First-principles data

Q: What does r²SCAN give for a substitutional zinc impurity at the mercury site (next to 3 S and 1 Te) in trigonal Hg₃S₂Te [P3m1] (site fraction 1/12)?
A: The lattice constant a is 4.302 Å, the lattice parameter c is 10.64 Å, the ⟨dNN⟩ (dopant site, 4-fold coordination) is 2.482 Å and the relative change in volume per atom is -2.124 %.